* decomposition of adsorbed Ru(acac)2 to adsorbed Ru(acac) and adsorbed acetylacetonate on Ru(10-11), acac: acetylacetonate: harmonic transition-state theory on rev-vdW-DF2 (remark: this method missed its lab check on barriers; no saddle, and the path may rise further) log10(k1/s⁻¹), forward step, T = 200 °C 2.0, log10(k1/s⁻¹), forward step, T = 300 °C 4.1, log10(k1/s⁻¹), forward step, T = 400 °C 5.6